DFT results

| formula | symmetry | case | method | result |
|---|---|---|---|---|
| Al$_3$As$_2$P | P3m1 | -1% uniaxial strain along [1-100] | GFN1-xTB (tight binding) | energy difference ΔE with respect to the unstrained lattice 0.582 meV atom⁻¹; uniaxial stress (tension positive) -0.865 GPa |
| F$_2$IK | P6$_3$/mmc | -1.5% biaxial strain in the (10-10) plane | LDA+SOC | energy difference ΔE with respect to the unstrained lattice 1.200 meV atom⁻¹; average in-plane normal stress (+ tensile, − compressive) -0.562 GPa |
| wurtzite BeTe | P6$_3$mc | +2.4% biaxial strain in the (0001) plane, other dimensions held | SCAN+rVV10 | energy difference ΔE with respect to the unstrained lattice 11.97 meV atom⁻¹; average in-plane normal stress (+ tensile, − compressive) 3.384 GPa |
| MgCN2 | R-3m | -3% uniaxial strain along [11-20] | MS1 | energy difference ΔE with respect to the unstrained lattice 4.817 meV atom⁻¹; uniaxial stress (tension positive) -4.353 GPa |
| Ba2Lu2O5 | P4/mmm | +1.5% biaxial strain in the (001) plane | PBEsol | energy difference ΔE with respect to the unstrained lattice 5.552 meV atom⁻¹; average in-plane normal stress (+ tensile, − compressive) 3.499 GPa |
| wolframite-type MgMoO$_4$ | - | -3.6% biaxial strain in the (001) plane, other dimensions held | r²SCAN | energy difference ΔE with respect to the unstrained lattice 31.29 meV atom⁻¹; average in-plane normal stress (+ tensile, − compressive) -14.06 GPa |
| AuBa$_2$P | Fm$\bar{3}$m | -0.75% biaxial strain in the (111) plane | MACE-MPA-0 (machine-learned potential) | energy difference ΔE with respect to the unstrained lattice 0.565 meV atom⁻¹; average in-plane normal stress (+ tensile, − compressive) -0.389 GPa |
| ordered Sn$_{0.125}$Si$_{0.875}$ | P3m1 | +1.2% biaxial strain in the (0001) plane | r²SCAN | energy difference ΔE with respect to the unstrained lattice 3.913 meV atom⁻¹; average in-plane normal stress (+ tensile, − compressive) 2.384 GPa; density of states within about 0.2 eV of the Fermi energy 0.057 states/eV per atom |